DFT results

Calculations on titanium monofluoride (P63mc) (under an applied pressure of 10 GPa) with DFT (r2SCAN) (remark: doubtful: it includes the strain energy of another functional's geometry) yield an enthalpy relative to the P42/mmc phase of -184.4 meV atom⁻¹.